Calculated properties

Calculations on Cr_Zn in As4 Ga2 Si1 Zn1 [I-42m] with r2SCAN with HSE06 band edges yield a zero-phonon line (ZPL) for hole capture at q = -1 of 1.08 eV, a lattice relaxation energy for hole capture by the -1 charge state of 0.12 eV, a mean phonon energy ħω for hole capture at q = -1 of 23 meV, a lower bound on the HR factor for hole capture at charge -1 of 5.2, a classical nonradiative hole-trapping barrier (defect charge -1 before capture) of 1.94 eV and a luminescence band maximum for radiative capture of a hole by the defect with charge -1 of 0.96 eV. Calculations on the (100) surface of Au2 In1 U1 [Fm-3m] (outermost layer 2 Au, subsurface UIn and, on the other side, outermost layer UIn, subsurface 2 Au) with DFT-r2SCAN yield a mean surface energy γ of 1.33 J/m² and a mean surface stress (fxx + fyy)/2 (tension positive) of 1.0 N/m. Calculations on the (110) surface of Ca6ZrSe8 [Fm-3m] (ending in half a plane of Se over half a plane of Ca, half a plane of Se and Ca2ZrSe4, from the bulk band edges) with r2SCAN+rVV10 yield a VBM depth below vacuum of 5.15 eV. Calculations on F_Te in Cs1 Na1 Te1 [P4/nmm] with r2SCAN+rVV10 with HSE06 band edges yield a number of unpaired spins in charge state +1 of 0.00 and a number of unpaired spins in charge state 0 of 1.